Task: estimate the DFT (LDA) result for ordered Si₀.₅Ge₀.₅ (R3̄m) (lattice fixed to that of SiSn).
Answer: density of states within about 0.2 eV of the Fermi energy 0.025 states/eV per atom, shear modulus (VRH average) 42.33 GPa, Young's modulus (Voigt–Reuss–Hill average) 80.32 GPa, stiffness matrix element C11 87.16 GPa, stiffness matrix element C12 -0.89 GPa and stiffness matrix element C13 -7.68 GPa